Simulation summary

When the lithium copper sulfide Li3CuS8 (R-3) is calculated with r2SCAN, the polarised reflectance contrast ΔR at 633 nm is 4 points, the avg. imaginary dielectric constant from band-to-band transitions (800–2500 nm) is 8.8, the volume-normalized absorption cross-section of a small spherical particle in water, averaged over λ = 700–1350 nm is 34.4 μm² per μm³ and the volume-normalized absorption cross-section of a small spherical particle in water, averaged over λ = 400–700 nm is 10.6 μm² per μm³.
We ran r2SCAN on the strontium beryllium zirconium oxide SrBe4ZrO7 (P63mc) (temperature: 300) and found that its κ_L along the highest-κ direction at room temperature (r2SCAN, BTE) is 7.27 W/mK, its isotope-pure κ_ph at room temperature, averaged over directions (BTE, r2SCAN) is 7.17 W/mK, its r2SCAN BTE 4ph share of heat-carrying phonon scattering at room temperature is 9.8 %, its phonon mean free path at which the normalized cumulative κ_L reaches 0.5 (BTE with r2SCAN, T = 300 K) is 54.5 nm, its phononic thermal conductivity κ_ph parallel to the crystallographic a axis at room temperature from the BTE at the r2SCAN level is 6.96 W/mK and its κ_lat,b (300 K, BTE, r2SCAN) is 6.96 W/mK.
We ran HSEsol on Nd2Zr3O9 (P-1) and found that its static k value is 27.3.
When Na3Ca4(N3)3F8 (C2/m) is calculated with r2SCANh, the calculated band gap is 5.29 eV.
When Sc2N4S (Fd-3m) is calculated with r2SCAN, the net magnetization is 0.00 Bohr magnetons per atom.
When Na2Sb5O12 (R3) is calculated with r2SCAN, the polarised reflectance contrast ΔR at 555 nm is 1 points.
We ran r2SCAN+rVV10 on the (11-23) surface of Mg2InSbTe2 (R3m) and found that its surface energy γ is 0.48 J m-2.
We ran r2SCAN on the potassium gold phosphide K2AuP (Cmcm) and found that its bulk modulus B is 25 GPa.
We ran r2SCAN with the gap of HSE06, with independent particles on HgGa2SiAs4 (I-42m) and found that its thin-film extinction coefficient (k) at λ = 365 nm is 1.81 and its index of refraction of the film at 365 nm is 3.76.
We ran Boltzmann equation in PET-MAD, on a structure that the potential relaxed and DFT didn't on the potassium gold aluminum telluride KAuAl2Te4 (C2/c) (temperature: 300) and found that its coherence fraction κ_C/κ_L at room temperature (MLIP, BTE) is 42.41 %, its τ_4ph⁻¹/τ_tot⁻¹ for heat-carrying phonons at room temperature (machine-learned potential, Boltzmann equation) is 13.5 %, its MLIP-BTE mean free path Λ_50 at 50% thermal conductivity accumulation at room temperature is 20.9 nm, its BTE-calculated a-axis lattice thermal conductivity κ_L at room temperature using a machine learning potential (MLP) is 0.30 W/mK, its b-axis lattice thermal conductivity at room temperature (machine-learned interatomic potential, phonon BTE) is 0.28 W/mK and its c-axis κ_lat at room temperature from Boltzmann transport with a machine-learned force field is 0.24 W/mK.
When Sc2Be4C5 (C2/m) is calculated with r2SCAN, the ΔE_f is -0.31 eV/atom.
We ran the Boltzmann equation for a metal (on r2SCAN's electron-phonon coupling, with PBEsol's spin-orbit correction) on the yttrium tin germanide YSnGe (Cmcm) (spin-orbit: if heavy) and found that its r2SCAN electron-phonon resistivity at room temperature, SOC-corrected where applicable is 19.53 μΩ cm, its intrinsic (phonon-limited) resistivity along the easy transport direction at room temperature is 12.31 μΩ cm, its ρ_max/ρ_min over crystal directions is 4.52, its electron MFP at room temperature (r²SCAN, incl. SOC correction if any) is 8.2 nm, its electron transport relaxation time τ_tr at room temperature (Drude model, r2SCAN, incl. any SOC correction) is 9.3 fs and its electrical resistivity of a square nanowire 8 nm wide at room temperature (r2SCAN, with any SOC correction) is 22.9 μΩ cm.
We ran r2SCAN+U on Cu3CoAl2O6 (P63/mcm) and found that its ω_max(Γ) without LO-TO splitting is 787 cm^-1, its relative contribution of the strongest band to the total infrared intensity is 68 %, its integrated molar absorption coefficient of the strongest IR line is 4262 km/mol per formula unit, its volume-normalized sum of all IR mode intensities is 53.04 km/mol per Å³ and its wavenumber of the most intense infrared absorption band is 547 cm^-1.
When the calcium vanadium oxide CaV4O11 (Cmcm) is calculated with r2SCAN, the r2SCAN electronic dielectric constant is 3.70.
When cubic SrVO3 (Pm-3m) is calculated with r2SCAN, the maximum magnetic moment on an individual atom is 0.82 Bohr magnetons, the magnetization is 0.21 T, the absolute spin polarisation at the Fermi level is 99 % and the min(E_non-FM) − E_FM is 4 meV per magnetic atom.
When the lanthanum yttrium oxide La3YO6 (Ia-3) is calculated with Boltzmann equation in r2SCAN, the off-diagonal share of the lattice thermal conductivity at room temperature from r2SCAN Boltzmann transport is 10.00 %, the κ_L,max/κ_L,min at room temperature (r2SCAN, BTE) is 1.00, the κ_lat along the lowest-conductivity axis (T = 300 K, r²SCAN) is 6.40 W/mK, the r2SCAN BTE mode-averaged phonon linewidth normalized by frequency at room temperature is 2.10 % and the direction-averaged lattice contribution to the thermal conductivity at room temperature from Boltzmann transport theory at the r2SCAN level is 6.42 W/mK.
When Al2SiO5 (C2/c) (temperature: 300) is calculated with Boltzmann equation in the hybrid HSE06, the average lattice thermal conductivity at room temperature from the Boltzmann transport equation (HSE06) is 42.32 W/mK, the HSE06 lattice thermal conductivity along the least conductive direction at room temperature is 33.3 W/mK, the anisotropy factor κ_lat(max)/κ_lat(min) at room temperature from the BTE with the HSE06 hybrid functional is 1.62, the average phonon linewidth-to-frequency ratio at room temperature from the Boltzmann transport equation with HSE06 is 0.64 % and the relative coherence contribution to the lattice thermal conductivity at room temperature (BTE, HSE06) is 1.46 %. When Al2SiO5 (sillimanite, Pnma) is measured, the thermal conductivity is 9.1 W/(m K) (293 K).
We ran LDA on GeRuO4 (Cmmm) and found that its ρ_calc is 6.75 g cm⁻³, its energy relative to competing phases is 108 meV/atom and its N(E_F) is 0.31 per eV per atom.
When the magnesium titanium nitride MgTi2N3 (Immm) is calculated with PBEsol, the atomic volume is 9.4 Å³ per atom.
We ran r2SCAN on GeSi3C4 (Pmn21) (temperature: 300, grain: 20) and found that its lattice thermal conductivity along the c axis at room temperature (BTE, r2SCAN) is 207.91 W/mK.
We ran r2SCAN on BiScTeO6 (P212121) (temperature: 300) and found that its lattice thermal conductivity along the c axis at room temperature (BTE, r2SCAN) is 2.29 W/mK.
We ran r2SCAN on CoNi2Pd (P4/mmm) and found that its net magnetization is 0.98 Bohr magnetons per atom.
We ran strained cells' levels (r2SCAN, without spin-orbit coupling) on Te3S (P3121) (temperature: 300, bands: hse06, carriers: electrons, doping: 19) and found that its electron DP constant is 2.0 eV.
We ran r2SCAN+rVV10 on K2AgAu2 (Cmce) and found that its net magnetization is 0.00 Bohr magnetons per atom.